DFT results

At the r2SCAN level, pentlandite-type RuCo8S8 shows a log moment slope with log volume of 8.16 and a hydrostatic bulk modulus of 126 GPa.
According to r2SCAN, PaCr3Li2N6 in C2/m, monoclinic has a plasma frequency of 0.90 eV, a rms Fermi velocity of 1.24 ×10⁵ m/s, a resistivity times mean free path of 80.2 ×10⁻¹⁶ Ω m², a lowest plasma frequency of 0.73 eV, a highest plasma frequency of 1.11 eV and a resistivity times mean free path along best axis of 56.1 ×10⁻¹⁶ Ω m².
According to r2SCAN+rVV10, C15H14Cl2N2O2 in P-1 has an energy of formation of -0.17 eV/atom.
At the r2SCAN level, CaLaAg4 in Imm2 shows a volume of 23.8 Å³/atom.
At the r2SCAN level, AuAgZr6 in Pm-3, cubic shows a mean Bader basin volume (Zr) of 18.7 Å³, a mean Bader basin volume (Ag) of 27.0 Å³ and a mean Bader basin volume (Au) of 30.0 Å³.
At the r2SCAN+U level, SrCo3O13P3 in P21/m, monoclinic shows a mean Bader charge (Sr) of 1.70 e, a mean Bader charge (Co) of 1.77 e, a mean Bader charge (P) of 3.88 e and a mean Bader charge (O) of -1.44 e.
At the r2SCAN+rVV10 level, C6H8N4O4 in Cc, monoclinic shows a mean electron mass of 9.90 m_e.
According to r2SCAN, Y3AuO in Cmcm has a states at the Fermi level of 0.79 per eV per atom.
According to r2SCAN, PuInAcO6 in P-31c, trigonal has a volume of 16.1 Å³/atom.
According to r2SCAN+rVV10, C12H14Cu3N16O6 in P-1, triclinic has an elastic constant (C24) of -3.6 GPa, an elastic constant (C25) of 1.4 GPa, an elastic constant (C26) of -1.1 GPa, an elastic constant (C34) of -6.6 GPa, an elastic constant (C35) of -7.4 GPa and an elastic constant (C36) of 3.3 GPa.
According to r2SCAN, Cu4Y3B4C3 in I4/mmm, tetragonal has an electrons per atom (filled shells, C 2p) of 3.3 and a band centre from the Fermi level (filled shells, C 2p) of -3.67 eV.
According to r2SCAN+rVV10, antimony-121 Mössbauer spectra of C10H14Cl6S2Sb2 in P21/c, monoclinic has an isomer shift against InSb (Sb) of -7.06 mm/s, a quadrupole coupling (Sb) of 8.04 mm/s, a field gradient Vzz (Sb) of -18.3 ×10²¹ V/m² and a field gradient's asymmetry (Sb) of 0.49.